Simulation summary

We ran SevenNet-0 (machine-learned potential) on AuAg$_2$Sb in P3m1 (remark: doubtful: it relaxed to a cell whose proportions differ from the given one's by over 8%) and found that its formation energy is 0.10 eV/atom. When WSi$_3$C$_4$ in P3m1 is calculated with SCAN (remark: doubtful: it includes the strain energy of another functional's geometry), the formation energy is 0.00 eV/atom. We ran PBE on Cs4I3Cl in Im-3m and found that its formation energy is -2.01 eV/atom. We ran PBEsol on NbMo2CN2 in P-6m2 and found that its formation energy is -0.74 eV/atom. When alpha-CsCl in Pm$\bar{3}$m is calculated with PBE, the formation energy is -1.97 eV/atom. Measurements on it find a formation enthalpy of -443.04 kJ/mol (298 K). When zinc-blende LiI is calculated with SCAN, the formation energy is -1.50 eV/atom. As measured, LiI (cubic, Fm-3m) has a formation enthalpy of -271 kJ/mol. When Ba$_2$ClF$_3$ in Pn$\bar{3}$m is calculated with PBEsol, the formation energy is -3.43 eV/atom. When rock-salt BeO is calculated with PBE+D3(BJ), the formation energy is -2.35 eV/atom. As measured, BeO (P63mc) has a formation enthalpy of -611 kJ/mol (298 K). We ran WC on Cu$_3$InGa$_2$O$_6$ in C2/m and found that its formation energy is -1.27 eV/atom. When Pb$_3$CdTe$_4$ in R$\bar{3}$m is calculated with PET-OMAD-S (machine-learned potential), the formation energy is -0.34 eV/atom. We ran PBEsol on Nb$_2$AsP in P$\bar{6}$m2 and found that its formation energy is -0.92 eV/atom. We ran PET-MAD-S 1.6 (machine-learned potential) on PdS in P4$_2$/mmc and found that its formation energy is -0.50 eV/atom. In experiments on PdS (P42/m), the formation enthalpy is -75 kJ/mol.